Computed values

| Formula | Case | Functional | Remark | Energy relative to AbBcA BcCaB stacking [meV per unit cell] | Interlayer spacing between the facing atomic planes [Å] | Electrostatic potential step (vacuum above minus below) [mV] |
|---|---|---|---|---|---|---|
| bilayer of α-In2Se3-type In2S3 (fourfold side down) midway between AbBcA BcCaB and AbBcA CaAbC stacking | anion positions in capital letters, lowest atomic plane first | r²SCAN+rVV10 | not checked against measurements; rough, as the gap is nearly or fully closed; a layer's own planes slip at some shifts, so it may keep its form only by symmetry | 18.33 | 3.151 | -3169.5 |